Simulation summary

| Compound | Symmetry | Case | Theory | Remark | Result |
|---|---|---|---|---|---|
| MoRu(11-20) slab | P-6m2 | 9.6 Å thick | LDA (VWN) | doubtful: it includes the strain energy of another functional's geometry | surface energy 3.15 J/m2 |
| KNaTaAsO6 | F-43m | - | PBE | - | shear modulus (Hill average) 127.0 GPa; Young's modulus (Hill average) 308.5 GPa; highest zone-centre vibration of the computed cell 857.3 cm⁻¹; energy of mixing from Na2TaAsO6 and K2TaAsO6 in the R-3 structure 9.639 meV/atom |
| beta-molybdenum monoboride(001) slab | Cmcm | 6.1 Å thick | r²SCAN | - | work function 4.23 eV |
| YSc5N6 | P2/m | - | PBEsol | - | mean distance from Sc to its 6 nearest neighbours 2.256 Å |
| ordered Si0.5Ge0.25Sn0.25 | P-4m2 | As on the Sn site (As_{Sn}), 1 out of 8 | LDA | - | calculated gap between filled and empty levels 0.000 eV; calculated widest gap near the Fermi level 0.285 eV |
| ScHf5(10-10) slab | P-62m | 19.1 Å thick | r²SCAN | - | density of states within about 0.2 eV of the Fermi level 0.654 states/eV per atom |
| GeSiC2 | P3m1 | As substituting for C (next to 3 Si), 1 in 18 | PBE+D3(BJ) | - | lattice constant a 3.203 Å; mean distance from the doped site to its 3 nearest neighbours 2.281 Å |
| HfSi5N8 | I-4 | neutral N self-interstitial (N_{i}), 28-site supercell | HSE06@PBE | - | calculated widest gap near the Fermi level 1.948 eV; calculated gap between filled and empty levels 1.413 eV; net spin moment of the cell 0.999 μB; largest spin moment on one atom 0.144 μB |
| NbWS4 | Cm | - | PBE+D3(BJ) | - | mean spacing of the layers 5.884 Å |
| Mn4Cu | R-3m | (10-11) surface, 8.5 Å film | PBEsol | doubtful | work function 4.52 eV |
| Pb5S4Se | R-3m | (11-20) surface, 4.3 Å film | BLYP | - | calculated band gap 1.68 eV |
| LiAg2 | P-3m1 | - | SCAN | - | density of states within about 0.2 eV of the Fermi level 0.268 states/eV per atom; mean Fermi velocity 11.61 10⁵ m/s |